DFT results

1. FrCuF3 in I4/mcm: PBEsol optical reflectivity at a wavelength of 589 nm 0.887 %, index of refraction at 589 nm 1.069, extinction coefficient at 589 nm 0.183, index of refraction at 193 nm 1.833, extinction coefficient at 193 nm 0.231
2. TaAg in Pm-3m: PBEsol optical reflectivity at a wavelength of 589 nm 54.83 %, extinction coefficient at 589 nm 3.109, index of refraction at 193 nm 2.128
3. MgZrPdIn in F-43m: SOGGA optical reflectivity at a wavelength of 589 nm 46.43 %, index of refraction at 589 nm 2.786, extinction coefficient at 589 nm 2.543, index of refraction at 193 nm 1.242, extinction coefficient at 193 nm 2.324
4. Ba4SnS5 in I4/m: SCAN (remark: doubtful) optical reflectivity at a wavelength of 589 nm 16.19 %, extinction coefficient at 589 nm 0.803
5. wurtzite SiC, oxygen substituting for carbon, 1 in 18: PBEsol optical reflectivity at a wavelength of 589 nm 13.73 %, index of refraction at 589 nm 2.139, extinction coefficient at 589 nm 0.255, index of refraction at 193 nm 3.610, extinction coefficient at 193 nm 2.288
6. Sr2As3P3 in Cm: r2SCAN optical reflectivity at a wavelength of 589 nm 34.88 %, index of refraction at 589 nm 3.735, extinction coefficient at 589 nm 0.723, index of refraction at 193 nm 1.734, extinction coefficient at 193 nm 2.318
7. RhNi2Si3 in P4/mmm: r2SCAN optical reflectivity at a wavelength of 589 nm 56.42 %, index of refraction at 589 nm 2.241, extinction coefficient at 589 nm 3.172, index of refraction at 193 nm 3.482, extinction coefficient at 193 nm 2.252
8. TaSn3Te4S2Se2 in Pm: r2SCAN optical reflectivity at a wavelength of 589 nm 35.38 %, index of refraction at 589 nm 3.240, extinction coefficient at 589 nm 1.441, index of refraction at 193 nm 1.472, extinction coefficient at 193 nm 2.315
9. Zr2CuAuIn2 in P-4m2: PBEsol optical reflectivity at a wavelength of 589 nm 52.80 %, index of refraction at 589 nm 4.217, extinction coefficient at 589 nm 2.919, extinction coefficient at 193 nm 2.408
10. NaHS in Pmc21: DD-r2SCANH optical reflectivity at a wavelength of 589 nm 5.038 %, index of refraction at 589 nm 1.579, extinction coefficient at 589 nm 0.000, index of refraction at 193 nm 1.924, extinction coefficient at 193 nm 0.117
11. Sc2As in P4/nmm: r2SCAN optical reflectivity at a wavelength of 589 nm 37.78 %, index of refraction at 589 nm 2.787, extinction coefficient at 589 nm 1.891, index of refraction at 193 nm 1.678, extinction coefficient at 193 nm 2.112
12. Zn2SnSe2S2 in P2: SOGGA11 optical reflectivity at a wavelength of 589 nm 21.58 %, index of refraction at 589 nm 2.714, extinction coefficient at 589 nm 0.223, index of refraction at 193 nm 2.268, extinction coefficient at 193 nm 1.467
13. Mn2Ir2Ni5 in C2/m: PBEsol optical reflectivity at a wavelength of 589 nm 71.40 %, index of refraction at 589 nm 3.170, extinction coefficient at 589 nm 5.191, index of refraction at 193 nm 1.212, extinction coefficient at 193 nm 1.909
14. SnZnSe2 in Pmn21: rev-vdW-DF2 (remark: doubtful: the k-mesh, or the interpolation on it, may be too coarse) optical reflectivity at a wavelength of 589 nm 46.52 %, index of refraction at 589 nm 3.712, extinction coefficient at 589 nm 2.358
15. Zr3Ir2PdAl3 in P-62m: PBEsol optical reflectivity at a wavelength of 589 nm 59.75 %, index of refraction at 589 nm 3.738, extinction coefficient at 589 nm 3.834, index of refraction at 193 nm 1.292, extinction coefficient at 193 nm 2.195
16. 2H graphite (C), cobalt substitutional (site 1 of 2), 6.25% Co: AK13 optical reflectivity at a wavelength of 589 nm 16.44 %, index of refraction at 589 nm 1.811, extinction coefficient at 589 nm 0.876, index of refraction at 193 nm 0.667, extinction coefficient at 193 nm 0.804
17. Sc4Ni3PtCu4Sn4 in P-43m: PBEsol optical reflectivity at a wavelength of 589 nm 50.27 %, extinction coefficient at 589 nm 2.851, index of refraction at 193 nm 1.492, extinction coefficient at 193 nm 2.445
18. stannite-type Cu2HgGeS4: optB88-vdW optical reflectivity at a wavelength of 589 nm 28.57 %, index of refraction at 589 nm 2.825, extinction coefficient at 589 nm 1.091, index of refraction at 193 nm 2.175, extinction coefficient at 193 nm 1.736
19. Li8Rh4AlGa3 in P-43m: LAK optical reflectivity at a wavelength of 589 nm 67.05 %, index of refraction at 589 nm 1.709, extinction coefficient at 589 nm 3.662, index of refraction at 193 nm 1.184, extinction coefficient at 193 nm 1.129
20. Ni2PdSi4 in Cm: PBEsol optical reflectivity at a wavelength of 589 nm 51.99 %, index of refraction at 589 nm 3.623, extinction coefficient at 589 nm 2.969, index of refraction at 193 nm 1.516, extinction coefficient at 193 nm 2.443
21. AgAlS2 in P3m1, calcium substituting for silver, 11.1% Ca: MN15-L optical reflectivity at a wavelength of 589 nm 18.92 %, index of refraction at 589 nm 2.538, extinction coefficient at 589 nm 0.060, index of refraction at 193 nm 2.710, extinction coefficient at 193 nm 1.368
22. O1-NiO2 in P-3m1, arsenic substituting for oxygen, 1 in 18: r2SCAN+D3(BJ) optical reflectivity at a wavelength of 589 nm 43.26 %, index of refraction at 589 nm 3.758, extinction coefficient at 589 nm 1.963, index of refraction at 193 nm 1.159, extinction coefficient at 193 nm 1.438
23. FeNiRh4S8 in F-43m: r2SCAN optical reflectivity at a wavelength of 589 nm 44.42 %, index of refraction at 589 nm 3.369, extinction coefficient at 589 nm 2.271, index of refraction at 193 nm 1.641, extinction coefficient at 193 nm 1.667
24. ZnYInGeN4 in C2: mBJ optical reflectivity at a wavelength of 589 nm 17.06 %, index of refraction at 589 nm 2.407, extinction coefficient at 589 nm 0.000, index of refraction at 193 nm 2.529, extinction coefficient at 193 nm 1.594
25. Nb2V2S5Te3 in Pm: rev-vdW-DF2 optical reflectivity at a wavelength of 589 nm 39.19 %, index of refraction at 589 nm 3.731, extinction coefficient at 589 nm 1.469, index of refraction at 193 nm 1.411, extinction coefficient at 193 nm 1.752
26. TiCoSi in P-62m, magnesium substituting for titanium, 16.7% Mg: PBEsol optical reflectivity at a wavelength of 589 nm 54.58 %, index of refraction at 589 nm 3.241, extinction coefficient at 589 nm 3.249, index of refraction at 193 nm 1.856, extinction coefficient at 193 nm 2.057
27. ZrVB4 in P6/mmm, yttrium substituting for zirconium, 1 in 4: r2SCAN optical reflectivity at a wavelength of 589 nm 53.63 %, index of refraction at 589 nm 2.932, extinction coefficient at 589 nm 3.136, index of refraction at 193 nm 2.108, extinction coefficient at 193 nm 1.711
28. Zr3NiIrPdAl3 in P-6: r2SCAN optical reflectivity at a wavelength of 589 nm 58.80 %, index of refraction at 589 nm 3.965, extinction coefficient at 589 nm 3.720, index of refraction at 193 nm 1.385, extinction coefficient at 193 nm 2.052
29. B1 PbS: r2SCAN+rVV10 optical reflectivity at a wavelength of 589 nm 45.05 %, index of refraction at 589 nm 4.967, extinction coefficient at 589 nm 0.741, index of refraction at 193 nm 0.733, extinction coefficient at 193 nm 1.683; vs experimental value: refractive index 4.3 (galena, at 589 nm)
30. W2CoPt5 in Amm2: PBEsol optical reflectivity at a wavelength of 589 nm 61.24 %, index of refraction at 589 nm 4.337, extinction coefficient at 589 nm 4.034, index of refraction at 193 nm 1.399, extinction coefficient at 193 nm 2.145
31. AgIn2SbSe2 in I-4m2: PBEsol optical reflectivity at a wavelength of 589 nm 34.77 %, index of refraction at 589 nm 3.535, extinction coefficient at 589 nm 1.054, index of refraction at 193 nm 1.299, extinction coefficient at 193 nm 1.914
32. Ag4SbAs3Se4 in Pm: r2SCAN optical reflectivity at a wavelength of 589 nm 33.79 %, index of refraction at 589 nm 3.441, extinction coefficient at 589 nm 1.032, index of refraction at 193 nm 1.990, extinction coefficient at 193 nm 1.525